- AlIr in P3m1, trigonal: LDA density of states within about 0.2 eV of the Fermi level 0.521 states/eV per atom
- TiMoN2 in P-6m2, on the lattice of HfMoN2: PBE density of states within about 0.2 eV of the Fermi level 0.702 states/eV per atom, mean Fermi velocity 2.251 10⁵ m/s, Drude plasma energy (mean over directions) 3.339 eV, Drude plasma energy (in the basal plane) 3.515 eV, Drude plasma energy (along c) 2.956 eV, resistivity times mean free path, ρλ (mean over directions) 10.35 10⁻¹⁶ Ω m²
- Co3NiSi4 in R3, +1.5% biaxial strain in the (0001) plane: optB88-vdW density of states within about 0.2 eV of the Fermi level 0.388 states/eV per atom
- Pt2Co3Fe5 in R-3m, rhombohedral: r2SCAN density of states within about 0.2 eV of the Fermi level 0.884 states/eV per atom, spin polarisation near the Fermi level -68.65 %, largest spin moment on one atom 3.167 μB